SevenNet-0 (machine-learned potential) run on Ti2Hf2Sr4O11 (space group Pm) finished: formation energy = -3.13 eV per atom
SevenNet-0 (machine-learned potential) run on AlTa2Zr3C2 (space group P3m1) finished: bulk modulus B = 131 GPa
HSE06 hybrid DFT run on Ga2In4P3As3 (space group P-4m2), neutral indium vacancy (V_In) (site 2 of 2), 24-atom simulation cell finished: theoretical maximum gap around the Fermi energy = 0.664 eV, theoretical HOMO-LUMO gap = 0.000 eV
MACE-MPA-0 (machine-learned potential) run on Pd8Si2S (space group C2/m) (remark: doubtful: it relaxed to a cell whose proportions differ from the given one's by over 8%) finished: lowest q = 0 optical phonon frequency ν_opt (minus sign if imaginary) = 50.20 cm⁻¹
HSE06 hybrid DFT run on SnPtLaLi (space group F-43m), palladium substituting for platinum (Pd_Pt), site fraction 1/8 finished: substitution energy = 0.29 eV
DFT (PBEsol) run on BiMgBaH (space group P3m1), (11-20) surface plane, film 7.2 angstroms in thickness finished: ionization energy = 4.21 eV
r2SCAN meta-GGA run on AuPd2La (space group Pmma), (001) surface plane, film 20.5 angstroms in thickness finished: mean NN distance = 2.768 Å, vertical distance between the film's topmost and bottommost nuclei = 19.00 Å, closest atom–atom distance = 2.672 Å
PET-MAD-S 1.6 (machine-learned potential) run on V2Mo2S5Te3 (space group Cm), selenium substituting for tellurium (Se_Te) (site 3 of 3), site fraction 1/6 (remark: doubtful: it includes the strain energy of another functional's geometry) finished: substitution energy = -0.89 eV
B1WC run on NiCdRb2F6 (space group Fm-3m) (remark: not the ground state) finished: maximum site-projected spin moment = 1.750 Bohr magnetons
MACE-MPA-0 (machine-learned potential) run on SiC (silicon carbide) (space group P3m1), nickel substituting for silicon (Ni_Si) (site 5 of 5), site fraction 1/35 finished: substitution energy = 3.02 eV
HSE06 hybrid DFT run on TiPdSi (space group P-62m), (10-10) surface, 3.7 Å film (remark: doubtful: it includes the strain energy of another functional's geometry) finished: surface energy per unit area = 2.07 J m⁻²
HSE06 hybrid DFT run on MnSn2 (manganese distannide) (space group I4/mcm), tantalum substituting for manganese (Ta_Mn), site fraction 1/8 (remark: doubtful: it includes the strain energy of another functional's geometry) finished: substitution energy = 0.17 eV